[HSE06-D3(BJ)//r2SCAN+rVV10] amorphous SiO2 with 4.1 OH per nm², reaction CF3C2H4SH → C3H4F3S* + H* (by S-H scission, opening one of the surface's Si-O bonds), 1.45 nm² cell (remark: not checked against measurements; one patch of a glass that a learned potential made; the slab has a lower form): energy of the adsorbed products relative to the separated reactants = -0.50 eV